Calculated properties

Q: What does PBEsol on r2SCAN geometries give for dissolved Mo in Ru2Al3 (I4/mmm) (rich limits set by the pure elements or spontaneous vacancies, ignoring other compounds) (remark: the same calculation in r2SCAN missed its lab check; this route is in doubt)?
A: The Ru-rich equilibrium activation enthalpy of diffusion via V_Ru, with its most stable site as the zero of energy is 7.23 eV and the activation energy for Ru-vacancy-mediated diffusion at equilibrium under Al-rich conditions, referenced to the most stable site is 3.71 eV.

Task: estimate the PBEsol on r2SCAN geometries result for Ga solute in RuAl (Pm-3m) (rich limits set by the pure elements or spontaneous vacancies, ignoring other compounds) (remark: the same calculation in r2SCAN missed its lab check; this route is in doubt).
Answer: Ru-rich equilibrium activation enthalpy of diffusion via V_Ru, with its most stable site as the zero of energy 5.08 eV, activation energy for Al-vacancy-mediated diffusion at equilibrium under Ru-rich conditions, referenced to the most stable site 5.65 eV, activation energy for Ru-vacancy-mediated diffusion at equilibrium under Al-rich conditions, referenced to the most stable site 2.77 eV and Al-rich equilibrium activation enthalpy of diffusion via V_Al, with its most stable site as the zero of energy 8.35 eV